Computed values

vacant O site near the interface of orthorhombic-phase Hf0.5Zr0.5O2(100) on amorphous Al2O3, at a depth of 0.7 Å in amorphous Al2O3 from interface 1, with 2 Al and 1 Hf nearest neighbors by TASK (remark: one site in one model; shallow levels aren't counted; a lower structure may be missing) → stable charge with the Fermi level at the VBM of orthorhombic Hf0.5Zr0.5O2 2 e, stable charge with the Fermi level at the CBM of orthorhombic Hf0.5Zr0.5O2 0.00 e
interstitial H near the interface of orthorhombic Hf0.5Zr0.5O2(100) on amorphous SiO2, 6.4 Å into the amorphous SiO2 from interface 1, bonded to 1 O at charge +1, bonded to 1 Si at charge -1 by r²SCAN (remark: one site in one model; shallow levels aren't counted; its depth differs with its charge) → stable charge with the Fermi level at the VBM of orthorhombic Hf0.5Zr0.5O2 1 e, stable charge with the Fermi level at the CBM of orthorhombic Hf0.5Zr0.5O2 -1 e